Crystal	System	Method	Remark	¹⁷O NMR quadrupolar coupling parameter C_Q [MHz]	Quadrupole asymmetry parameter η
InGaZnO4 quenched into the amorphous state at 3 K ps⁻¹	O atom (bonded to 2 Ga and 1 Zn; 2.75 Å from the defect) at an O vacancy holding two H (charge +2; as one H on metal and a hydroxyl; the missing O was bonded to 1 In, 1 Ga and 2 Zn; nearest metals Ga at 1.9 Å, Zn at 2.1 Å, Zn at 2.5 Å, In at 2.6 Å and Ga at 3.5 Å)	DFT (r2SCAN)	such values missed their lab check; a learned potential made the glass; includes a lasting rearrangement of the glass	4.24	0.75